DFT results

Formula & System & Theory & Rise of the SiI (at 60.8 fs) [Å] & Rise of the SiI (at 70.02 fs) [Å] & Rise of the SiI (at 79.38 fs) [Å] \\
\hline
H-terminated Si(100)-(2×1) (initially one H per dimer atom) with 0.8 H atoms per nm² replaced by I & recoil ejection of SiI from the surface, kick along the outward normal to the group SiI as a whole, which has 3 Si-Si bonds to the surface and whose Si lies 2.29 Å below the highest atom, 1.18 nm² cell at 0 K, one trajectory after a recoil of 33.0 eV & r2SCAN molecular dynamics & 3.56 & 4.06 & 4.56 \\